Calculated properties

When a Zn atom (bonded to 3 O; to 4 O without the defect; 3.12 Å from the defect) at an O vacancy holding one H (charge +1; as H on metal; the missing O was bonded to 1 In and 3 Zn; nearest metals Zn at 1.9 Å, In at 1.9 Å, Zn at 2.0 Å, Zn at 3.1 Å and Zn at 3.2 Å) in underdense amorphous InGaZnO4 of density 4.75 g/cm³ is calculated with r2SCAN (remark: such values missed their lab check; a learned potential made the glass), the quadrupole coupling C_Q of ⁶⁷Zn is 46.6 MHz and the field-gradient asymmetry η is 0.75.
We ran optB88-vdW//rev-vdW-DF2 on the loss of one H atom from adsorbed CH3OH to the Ir(211) surface, leaving CH3O* and H* (remark: not checked against measurements) and found that its reaction energy (each species adsorbed separately) is -0.75 eV.
When the gas-phase dissociative electron attachment e⁻ + AlH2(OH) → AlH(OH) + H⁻ is calculated with PBE0-D3(BJ)//ωB97X-D3(BJ) (remark: not checked against measurements), the thermochemical threshold energy at 0 K is 2.78 eV.
When a shorted capacitor of wurtzite Al0.67Sc0.33N (0001) between W-ended WN(0001) electrodes (8 cation planes thick, ordered alloy with zigzag chains of the rarer cation, NiAs-type WN strained to fit the film, abrupt single-domain model) is calculated with LDA on r²SCAN+rVV10 geometries (remark: the same calculation in HSE06 missed its lab check), the electron barrier (interface that the polarization points away from) is 0.40 eV, the electron barrier (interface that the polarization points toward) is 1.22 eV, the hole barrier (interface that the polarization points away from) is 2.42 eV and the hole barrier (interface that the polarization points toward) is 1.60 eV.
We ran one-shot HSE06 on r²SCAN+rVV10 orbitals and geometries on a slab model of the orthorhombic Pca21 ZrO2 (101) surface (free-standing, 8 cation layers) (polar c axis, OH⁻ groups added to the positive face and H⁺ ions to the negative face, 1 of each per 37 Å² surface cell) (remark: not checked against measurements; sensitive to the arrangement of H) and found that its change in ionisation energy from the bare film (from the bulk band edge, mean of both faces) is -0.57 eV.
We ran r²SCAN ΔSCF on r²SCAN+rVV10 geometries on a surface Ti atom (bonded to H and 7 Si, and to C and Al of the adsorbate; 0.1 Å above the adsorbate-free surface's top heavy atom) beside reacted AlMe2Cl (inserted into a surface bond) on bare C54-phase TiSi2(001) (surface coverage 0.64 nm⁻²) (remark: its lab check passed, but had no case like this; the thin slab distorts; the surface is metastable, as it has a lower form; other products may be lower) and found that its core-level Ti 2p3/2 binding-energy shift (relative to the substrate's own line) is 0.59 eV, its initial-state part of the Ti 2p3/2 shift (relative to the substrate's own line) is 0.93 eV and its final-state (screening) part of the Ti 2p3/2 shift (relative to the substrate's own line) is -0.34 eV.
When an O atom (bonded to 1 In, 1 Ga and 1 Zn; 3.25 Å from the defect) at interstitial H (charge -1; as a hydroxyl; nearest metals Zn at 2.4 Å, Zn at 2.4 Å, Ga at 3.1 Å, In at 3.4 Å and Ga at 3.4 Å) in amorphous InGaZnO_x (In/Ga/Zn molar ratio 1/1/4) is calculated with LAK on r²SCAN geometries (remark: such values missed their lab check; a learned potential made the glass; metals trap two of the electrons, and in HSE06 such forms are almost never as stable as charge +1), the quadrupole coupling C_Q of ¹⁷O is 4.41 MHz.
We ran ωB97M-V//PBE0-D3(BJ) on the gas-phase reaction B(CF3)3 → B(CF3)2 + CF3 (remark: not checked against measurements) and found that its bond dissociation enthalpy at 298 K is 431.7 kJ/mol, its Gibbs energy of reaction at 298 K and 1 bar is 373 kJ/mol, its Gibbs energy of reaction at 500 K and 1 bar is 332 kJ/mol and its Gibbs energy of reaction at 700 K and 1 bar is 292 kJ/mol.
When the point defect S_O in baddeleyite-type hafnium dioxide (O site in a shell of 3 Hf, mean radius 2.08 Å, charge states +4 and +3 with net moments of 0 μB and 1 μB respectively, the +3 state being metastable) is calculated with r2SCAN (remark: it has rearranged away from the named sites; the same atoms are lower as another defect; one charge is never the lowest (negative U); the host also self-traps holes; such energies were too low in their lab check), the vertical photoionization energy (hole release from charge +4) is 3.00 eV.
When a Cl atom (in Cl3Hf; bonded to Hf, and to Ru of the surface; one of 2 alike) of the adsorbed product of the step HfCl4 → HfCl3* + Cl* on bare Ru(0001) slab (surface coverage 0.99 nm⁻²) is calculated with RPBE ΔSCF on r²SCAN+rVV10 geometries (remark: its lab check passed, but had no case like this; the product may have lower forms), the core-level Cl 2p3/2 binding energy (from the Fermi level, calibrated to one measured line) is 199.14 eV.
We ran r²SCAN+rVV10 on HfCl4 adsorbed on a full inhibitor layer of iodoethane (bound by EtI → C2H4* + I* + ½ H2; 2.7 per nm²), less one molecule per cell, on W(110) (clean surface) (A = 1.48 nm² per cell) (remark: not checked against measurements; the inhibitors move aside, over an unknown barrier; the reference layer relaxed to a lower form) and found that its molecular adsorption energy (negative if bound) is -2.01 eV.
When the point defect Pd_Zn in wurtzite zinc(II) oxide (P63mc) (total spin moment of 2 μB in the +2 charge state and 3 μB in the +1 charge state) is calculated with r2SCAN (remark: a lower electronic state was found; one vibration describes it poorly; one charge would lose its carrier to a band; from an extrapolated curve; such values missed their lab check), the Huang Rhys factor (charge +2, from the geometry of charge +1) is 31.
We ran r²SCAN on HSE06 geometries on Al on Si's site next to interstitial Ni in diamond cubic Si (Fd-3m) (charge 0, spin 1/2, about Cs symmetry) and found that its net spin on all the Al atoms is 0.10 electrons, its net spin on all the Ni atoms is 0.26 electrons and its net spin on all the Si atoms is 0.64 electrons.
We ran r²SCAN ΔSCF on r²SCAN+rVV10 geometries on a Hf atom (bonded to 4 N, and to O of the surface) of intact adsorbed Hf(NMe2)4 on bare MgO(100) (coverage 0.71 per nm²) (remark: its lab check passed, but had no case like this; its calibration, in a metal, may not carry over; less sure for a transition metal in a compound) and found that its core-level Hf 4f7/2 binding energy (from the vacuum level of the adsorbate-free surface, calibrated to one measured line) is 20.06 eV.
We ran r²SCAN ΔSCF on r²SCAN+rVV10 geometries on an N atom (in C4H12NSi; bonded to 2 C and Si) of the adsorbed product of the step N-H* + SiH2(NEt2)2 → N-SiH2(NEt2)* + HNEt2 on (0001)-oriented β-Si3N4 with surface concentrations of 6.0 × 10¹⁴ NH2/cm² and 6.0 × 10¹⁴ NH/cm² (surface coverage 0.67 nm⁻²) (remark: its lab check passed, but had no case like this; the product may have lower forms) and found that its core-level N 1s binding energy (from the vacuum level of the adsorbate-free surface, calibrated to one measured line) is 402.53 eV, its core-level N 1s binding-energy shift (relative to the substrate's own line) is 2.11 eV, its initial-state part of the N 1s shift (relative to the substrate's own line) is 1.43 eV and its final-state (screening) part of the N 1s shift (relative to the substrate's own line) is 0.68 eV.
When the 36 Zn atoms in amorphous indium zinc oxide with an atomic In:Zn ratio of 1:1 (pristine structure from quench run 4) is calculated with LAK on r²SCAN geometries (remark: such values missed their lab check; a learned potential made the glass), the mean size of the quadrupole coupling C_Q of ⁶⁷Zn (over all) is 22.0 MHz, the mean size of the quadrupole coupling C_Q of ⁶⁷Zn (over the 32 bonded to 4 O) is 22.2 MHz and the mean size of the quadrupole coupling C_Q of ⁶⁷Zn (over the 4 bonded to 5 O) is 20.8 MHz.
When the point defect Ge_In in zinc blende indium(III) phosphide (F-43m) (q = +1) is calculated with PBEsol, the on-site force constant of Ge (in any direction) is 10.7 eV/Å².
We ran HSE06 on r²SCAN geometries on Bi on As's site at the Ga core of the 90° Shockley partial in GaAs (F-43m) (Burgers vector 1/6⟨112⟩, line along ⟨110⟩, glide plane (111), core structure: glide set, with the double-period reconstruction, one defect per 16.0 Å of line) (remark: the same calculation in r2SCAN missed its lab check in Si) and found that its binding energy to the dislocation (positive if they attract, charge 0) is 0.58 eV.
When a free-standing (100) film of 8 cation layers cut from polar orthorhombic (Pca21) Hf0.5Zr0.5O2 (polar axis c, Hf and Zr in alternate planes, with 2 H2O taken up on each face per 26 Å² cell) is calculated with r²SCAN+rVV10 (remark: not checked against measurements), the spacing between cation layers 7 and 8 (counted from the polarization's positive face) is 2.648 Å.
When an O atom (neighbours Ga at 2.02 Å (which has 5 O), In at 2.17 Å (5 O), In at 2.19 Å (6 O), Ga at 2.27 Å (4 O); 2.37 Å from the defect) at an O vacancy (charge 0; the missing O was bonded to 3 In and 1 Ga; nearest metals Ga at 1.8 Å, In at 1.8 Å, In at 2.2 Å, In at 2.5 Å and Ga at 3.3 Å) in amorphous indium gallium oxide with an atomic In:Ga ratio of 1:1 (1 eV smearing, energy calibration from the experimental ZnO peak position) is calculated with r²SCAN with a full core hole (remark: such values missed their lab check; a learned potential made the glass), the onset of the O K-edge absorption (where the cross-section reaches 0.25 Mb) is 531.10 eV, the centroid of the O K-edge absorption (over 528 to 548 eV) is 538.16 eV, the peak energy of the O K-edge absorption (1st of 2 peaks) is 534.4 eV and the peak energy of the O K-edge absorption (2nd of 2 peaks) is 538.5 eV.
When the H + Ga system (two neutral atoms in free space) (zero of energy at infinitely separated atoms, lowest electronic state obtained) is calculated with scalar-relativistic r²SCAN (remark: not checked against measurements), the interaction energy (0.25 Å apart) is 414.0 eV, the interaction energy (0.3 Å apart) is 267.0 eV, the interaction energy (0.35 Å apart) is 179.8 eV, the interaction energy (0.4 Å apart) is 125.9 eV, the interaction energy (0.45 Å apart) is 91.29 eV and the interaction energy (0.5 Å apart) is 68.01 eV.
When decohesion at a (111) layer of interstitial oxygen atoms in cubic copper (Fm-3m) (Γ_O = 4.52 nm⁻² (1 per 4 primitive 2D cells), cell charge q = 0, cleaved between atomic planes spaced by 2.06 Å) is calculated with r2SCAN, the traction (at a rigid opening of 0.25 Å) is 12.9 GPa, the traction (at a rigid opening of 0.45 Å) is 15.6 GPa, the traction (at a rigid opening of 0.49 Å) is 15.6 GPa, the traction (at a rigid opening of 0.65 Å) is 14.9 GPa, the traction (at a rigid opening of 0.9 Å) is 12.2 GPa and the traction (at a rigid opening of 1.4 Å) is 7.18 GPa.
We ran LAK on r²SCAN geometries on an O atom (bonded to 3 Ga; 3.01 Å from the defect) at interstitial H (charge +1; as a hydroxyl; nearest metals Zn at 2.5 Å, Zn at 2.5 Å, Zn at 2.5 Å, Zn at 2.9 Å and Ga at 2.9 Å) in amorphous Ga-Zn oxide (Ga:Zn = 1:2) (remark: such values missed their lab check; a learned potential made the glass) and found that its quadrupole coupling C_Q of ¹⁷O is 4.24 MHz.
We ran r2SCAN on near-interface oxygen vacancy in a-HfO2/a-InGa3Zn2O8 (0.2 Å into the amorphous HfO2 from interface 1, total charge +1, reaction: H in the O vacancy → the vacancy + H on a nearby anion) (remark: one path at one site in one model; not checked against measurements) and found that its forward barrier is 1.12 eV, its reverse barrier is 0.56 eV and its reaction energy (final less initial state) is 0.56 eV.
When the point defect Os_Si in alpha-quartz silicon dioxide (charge +1, spin 1/2, about C2 symmetry, nucleus: O with 1 Si at 1.67 Å and 1 Os at 1.80 Å, 1.8 Å from the atom with the most spin, mean of 2 alike) is calculated with HSE06, the principal ¹⁷O hyperfine value (smallest in size) is 8.32 MHz, the principal ¹⁷O hyperfine value (middle in size) is 12.2 MHz, the principal ¹⁷O hyperfine value (largest in size) is -34.9 MHz and the core-polarization part of the isotropic ¹⁷O hyperfine coupling is 10.4 MHz.
We ran a collision-limit estimate on r²SCAN-D4//PBE0-D3(BJ) on the gas-phase reaction BBr3(PH3) → BBr3 + PH3 (remark: not checked against measurements; at the collision or kT/h limit) and found that its log10 of an upper bound on the high-pressure rate constant in s⁻¹ (300 °C) is 13.1.
When the point defect Mg_i in rutile germanium oxide (P42/mnm) (in the lowest-lying minimum on its diffusion path) is calculated with HSE06 (remark: not checked against measurements), the relaxation volume (charge +2, Fermi level at the valence band top) is 15.6 Å³ and the relaxation volume (charge +2, Fermi level at the conduction band bottom) is 32.5 Å³.
We ran LAK + Landauer transport on the hcp Ru(0001) / melt-quenched Ti3SiN4 (thickness ≈ 10 Å) / hcp Ru(0001) trilayer (lowest-energy structure of 3 small-cell samples, stack written from bottom to top, close-packed directions parallel) (remark: the same calculation in r2SCAN missed its lab check on sharp joins of pure metals; a learned potential made the glass) and found that its specific resistance is 7.83 fΩ m², its mean electron reflection probability is 93.0 % and its Landauer conductance per area is 0.1187 ×10¹⁵ S/m².
We ran transition-state theory on r²SCAN+rVV10 on the reaction [C6H6N]* + Hf(NMe2)4 → NMe2* + [C6H6N]Hf(NMe2)3 (Hf(NMe2)4 = tetrakis(dimethylamido)hafnium) at a full inhibitor layer of aniline (bound by aniline + OH* → C6H6N* + H2O; 4.2 per nm²) on Cu2O(100) with a bridging OH density of 5.6 nm⁻², as a model of the native oxide on Cu (at a gas pressure of 10 Pa, in a 1.43 nm² simulation cell) (remark: not checked against measurements; a surface atom is drawn up, over an unknown barrier; an inhibitor lifts off the surface, over an unknown barrier; from a constrained structure, not a true saddle; the final products' energy is unknown; with estimated vibrations) and found that its log10 of the net rate per site in s⁻¹, ignoring competing reactions (150 °C) is -43.2, its log10 of the net rate per site in s⁻¹, ignoring competing reactions (250 °C) is -36.0 and its log10 of the net rate per site in s⁻¹, ignoring competing reactions (350 °C) is -31.0.
When the reaction CH3OH* + O* → CH3O* + OH* on the Mo(110) surface is calculated with rev-vdW-DF2, the O-H distance in the transition state (breaking bond) is 1.23 Å, the H-O distance in the transition state (forming bond) is 1.19 Å, the magnitude of the transition state's imaginary frequency (rigid slab) is 803 cm-1, the net Bader charge on the adsorbate in the transition state is -1.19 e and the zero-point correction to the forward barrier is -0.12 eV.
We ran HSE06+D3(BJ)//r²SCAN+rVV10 on a 2-atom Ti cluster on bare α-Al2O3(0001) (lowest form found, unreacted with the surface) (remark: the same calculation in r2SCAN+rVV10 missed its lab check) and found that its binding energy per atom against isolated adatoms (positive if bound) is 0.24 eV, its energy to detach one atom as an isolated adatom is 0.48 eV and its binding energy per atom against free atoms (positive if bound) is 3.61 eV.
We ran HSE06 ΔSCF on r²SCAN geometries on an O atom (neighbours Zn at 1.91 Å (which has 4 O), Zn at 1.92 Å (4 O), In at 2.07 Å (5 O)) in amorphous InGaZnO_x (In/Ga/Zn molar ratio 3/1/2) (pristine structure from quench run 5) (remark: not checked against measurements; a learned potential made the glass) and found that its core-level O 1s binding-energy shift (relative to its element's mean in the defect-free film) is -0.39 eV.